Computed values

With PBEsol, we obtain for ZnCdV2O7 in C2/m (C2 ordered phase, 67% dissimilar pairs) a density of 4.571 g/cm³, a mean distance to the nearest neighbour of 1.789 Å, a lattice constant a of 10.71 Å, a lattice constant b of 8.803 Å, a lattice constant c of 6.652 Å and a β of the conventional cell of 114.9 °.

With PBEsol, we obtain for InGa5P6 in P3m1 a transverse speed of sound in a polycrystal of 3.326 km/s and an elastic Debye temperature of 399.2 K.

With HSE06, we obtain for ScLuO3 in P3m1 (+2.4% biaxial (0001) strain at constant perpendicular cell length) a calculated band gap of 5.28 eV.

With PBEsol, we obtain for LiCa2Tl in Fm-3m a lattice constant a of 7.611 Å, a density of 4.392 g/cm³ and a mean distance to the nearest neighbour of 3.296 Å.